Simulation summary

clean Si(001)-2×1 with −1.5% in-plane biaxial strain, reaction SiH4(g) → SiH3* + H* (dissociative adsorption) at the two atoms of one dimer (bare Si and bare Si), 2.29 nm² cell by transition-state theory on HSE06-D3(BJ)//r2SCAN+rVV10 (remark: r2SCAN+rVV10 missed its lab check on barriers) => log10 of the rate of crossing the barrier in s⁻¹ (from the gas at 1 Torr, per free site, 400 °C) 4.0, log10 of the rate of crossing the barrier in s⁻¹ (from the gas at 1 Torr, per free site, 600 °C) 3.8, log10 of the rate of crossing the barrier in s⁻¹ (from the gas at 1 Torr, per free site, 800 °C) 3.7, log10 of the rate of crossing the barrier in s⁻¹ (from the gas at 1 Torr, per free site, 1000 °C) 3.7, log10 of the rate constant of crossing the barrier in s⁻¹ (from the adsorbed state, 400 °C) 9.8, log10 of the rate constant of crossing the barrier in s⁻¹ (from the adsorbed state, 600 °C) 10.3
α-cristobalite SiO$_2$(101) surface with 4.9 single silanol groups/nm², reaction O-H* + TiF4 → O-TiF3* + HF (first ligand exchange), 1.63 nm² cell by transition-state theory on r2SCAN+rVV10 (remark: this method missed its lab check on barriers; the products lie above the transition state) => log10 of the rate of crossing the barrier in s⁻¹ (from the gas at 1 Torr, per free site, 200 °C) 3.6, log10 of the rate of crossing the barrier in s⁻¹ (from the gas at 1 Torr, per free site, 300 °C) 3.0, log10 of the rate of crossing the barrier in s⁻¹ (from the gas at 1 Torr, per free site, 400 °C) 2.5, log10 of the rate constant of crossing the barrier in s⁻¹ (from the adsorbed state, 100 °C) 2.8, log10 of the rate constant of crossing the barrier in s⁻¹ (from the adsorbed state, 200 °C) 4.6, log10 of the rate constant of crossing the barrier in s⁻¹ (from the adsorbed state, 300 °C) 5.9